Computed values

triclinic K3NaH4S4 (space group No. 1) by DFT (r2SCAN) → strong-absorption onset (α = 10 μm⁻¹) 5.425 eV, reflectance at 589 nm 5.717 %, index of refraction at 589 nm 1.628, imaginary refractive index (589 nm) 0.000, index of refraction at 193 nm 1.968, imaginary refractive index (193 nm) 0.549
monoclinic Ag4Hg2SiGeS8 (space group No. 6) by HSE12s → strong-absorption onset (α = 10 μm⁻¹) 3.067 eV, reflectance at 589 nm 22.09 %, index of refraction at 589 nm 2.769, imaginary refractive index (589 nm) 0.104, index of refraction at 193 nm 2.434, imaginary refractive index (193 nm) 1.375
triclinic BeAg2SiTe3Se (space group No. 1) by hybrid DFT (HSE06) → strong-absorption onset (α = 10 μm⁻¹) 2.678 eV, reflectance at 589 nm 25.90 %, index of refraction at 589 nm 3.073, imaginary refractive index (589 nm) 0.011, index of refraction at 193 nm 2.048, imaginary refractive index (193 nm) 1.988
Li5CuO4 (space group C2/m) by evGW@r2SCAN → strong-absorption onset (α = 10 μm⁻¹) 5.063 eV, reflectance at 589 nm 8.713 %, index of refraction at 589 nm 1.838, imaginary refractive index (589 nm) 0.000, index of refraction at 193 nm 1.528, imaginary refractive index (193 nm) 0.483
orthorhombic Ag2HgSiS4 (space group No. 31) by DFT (r2SCAN) → strong-absorption onset (α = 10 μm⁻¹) 2.440 eV, reflectance at 589 nm 24.39 %, index of refraction at 589 nm 2.929, imaginary refractive index (589 nm) 0.240, index of refraction at 193 nm 2.165, imaginary refractive index (193 nm) 1.523
trigonal LaAgSe2O8 (space group No. 164) by DFT-PBEsol → strong-absorption onset (α = 10 μm⁻¹) 3.402 eV, reflectance at 589 nm 13.41 %, index of refraction at 589 nm 2.155, imaginary refractive index (589 nm) 0.040, index of refraction at 193 nm 2.201, imaginary refractive index (193 nm) 0.832
hexagonal NaAgF2 (space group No. 194) by DFT (r2SCAN) → strong-absorption onset (α = 10 μm⁻¹) 4.612 eV, reflectance at 589 nm 6.184 %, index of refraction at 589 nm 1.662, imaginary refractive index (589 nm) 0.001, index of refraction at 193 nm 1.677, imaginary refractive index (193 nm) 0.564
orthorhombic Zn3TeSe2 (space group No. 24) by EV93 → strong-absorption onset (α = 10 μm⁻¹) 2.640 eV, reflectance at 589 nm 31.81 %, index of refraction at 589 nm 3.577, imaginary refractive index (589 nm) 0.183, index of refraction at 193 nm 1.600, imaginary refractive index (193 nm) 2.224
orthorhombic Rb2LiSb (space group No. 63) by PBE0 → strong-absorption onset (α = 10 μm⁻¹) 2.864 eV, reflectance at 589 nm 20.92 %, index of refraction at 589 nm 2.686, imaginary refractive index (589 nm) 0.006, index of refraction at 193 nm 1.113, imaginary refractive index (193 nm) 1.049
orthorhombic ZnIn2GeN4 (space group No. 42) by DFT-PBEsol → strong-absorption onset (α = 10 μm⁻¹) 2.280 eV, reflectance at 589 nm 22.48 %, index of refraction at 589 nm 2.745, imaginary refractive index (589 nm) 0.373, index of refraction at 193 nm 2.276, imaginary refractive index (193 nm) 1.210
KHS (space group Pmc21) by DFT-PBEsol → strong-absorption onset (α = 10 μm⁻¹) 5.016 eV, reflectance at 589 nm 6.316 %, index of refraction at 589 nm 1.671, imaginary refractive index (589 nm) 0.000, index of refraction at 193 nm 1.843, imaginary refractive index (193 nm) 1.104
monoclinic Li2AgVS3Se (space group No. 8) by HSEsol → strong-absorption onset (α = 10 μm⁻¹) 2.747 eV, reflectance at 589 nm 16.49 %, index of refraction at 589 nm 2.368, imaginary refractive index (589 nm) 0.000, index of refraction at 193 nm 1.431, imaginary refractive index (193 nm) 1.121
corundum-type In2O3 (space group No. 167) by DFT-PBEsol → strong-absorption onset (α = 10 μm⁻¹) 2.805 eV, reflectance at 589 nm 17.34 %, index of refraction at 589 nm 2.395, imaginary refractive index (589 nm) 0.251, index of refraction at 193 nm 2.002, imaginary refractive index (193 nm) 0.984; vs expt.: In2O3 (cubic, Tl2O3 type, Ia-3): refractive index = 2.08 (at 589.3 nm)
tetragonal Bi7SbO4S8 (space group No. 107) by r2SCAN+D3(BJ) → strong-absorption onset (α = 10 μm⁻¹) 1.592 eV, reflectance at 589 nm 44.20 %, index of refraction at 589 nm 4.403, imaginary refractive index (589 nm) 1.540, index of refraction at 193 nm 1.201, imaginary refractive index (193 nm) 2.251
Ag2CuVTe4 (space group P-42m) by BEEF-vdW → strong-absorption onset (α = 10 μm⁻¹) 1.176 eV, reflectance at 589 nm 32.58 %, index of refraction at 589 nm 2.721, imaginary refractive index (589 nm) 1.516, index of refraction at 193 nm 1.824, imaginary refractive index (193 nm) 1.868
Cu4Zn2TiGeS8 (space group Pm) by hybrid DFT (HSE06) → strong-absorption onset (α = 10 μm⁻¹) 2.614 eV, reflectance at 589 nm 23.81 %, index of refraction at 589 nm 2.906, imaginary refractive index (589 nm) 0.007, index of refraction at 193 nm 2.352, imaginary refractive index (193 nm) 1.327
rhombohedral Sr4SnO6 (space group No. 167) by DFT (r2SCAN) → strong-absorption onset (α = 10 μm⁻¹) 4.887 eV, reflectance at 589 nm 10.51 %, index of refraction at 589 nm 1.959, imaginary refractive index (589 nm) 0.000, index of refraction at 193 nm 2.090, imaginary refractive index (193 nm) 0.689
Sb4SiSe2S6 (space group R3m) by hybrid DFT (HSE06) → strong-absorption onset (α = 10 μm⁻¹) 2.341 eV, reflectance at 589 nm 32.93 %, index of refraction at 589 nm 3.677, imaginary refractive index (589 nm) 0.235, index of refraction at 193 nm 1.634, imaginary refractive index (193 nm) 2.004
orthorhombic Cu2ZnSiSe4 (space group No. 42) by DFT (r2SCAN) → strong-absorption onset (α = 10 μm⁻¹) 2.061 eV, reflectance at 589 nm 28.46 %, index of refraction at 589 nm 3.201, imaginary refractive index (589 nm) 0.501, index of refraction at 193 nm 2.367, imaginary refractive index (193 nm) 1.780
monoclinic Si2PN (space group No. 10) by hybrid DFT (HSE06) → strong-absorption onset (α = 10 μm⁻¹) 2.556 eV, reflectance at 589 nm 26.91 %, index of refraction at 589 nm 3.139, imaginary refractive index (589 nm) 0.220, index of refraction at 193 nm 2.576, imaginary refractive index (193 nm) 1.704
monoclinic ordered Sb2Se0.5Te2.5 (space group No. 10) by B3LYP → strong-absorption onset (α = 10 μm⁻¹) 1.301 eV, reflectance at 589 nm 62.06 %, index of refraction at 589 nm 6.194, imaginary refractive index (589 nm) 3.681, index of refraction at 193 nm 0.828, imaginary refractive index (193 nm) 1.588
tetragonal CdSe (space group No. 136) by MVS → strong-absorption onset (α = 10 μm⁻¹) 3.544 eV, reflectance at 589 nm 18.42 %, index of refraction at 589 nm 2.503, imaginary refractive index (589 nm) 0.028, index of refraction at 193 nm 2.214, imaginary refractive index (193 nm) 1.346; vs expt.: CdSe (P63mc): refractive index = 2.5 (300 K)
rhombohedral Tl3WO3F3 (space group No. 146) by SCAN+rVV10 → strong-absorption onset (α = 10 μm⁻¹) 3.906 eV, reflectance at 589 nm 14.04 %, index of refraction at 589 nm 2.199, imaginary refractive index (589 nm) 0.000, index of refraction at 193 nm 2.054, imaginary refractive index (193 nm) 1.199
SnPb5S3TeSe2 (space group Cm) by hybrid DFT (HSE06) → strong-absorption onset (α = 10 μm⁻¹) 1.689 eV, reflectance at 589 nm 46.65 %, index of refraction at 589 nm 5.057, imaginary refractive index (589 nm) 1.108, index of refraction at 193 nm 0.941, imaginary refractive index (193 nm) 1.674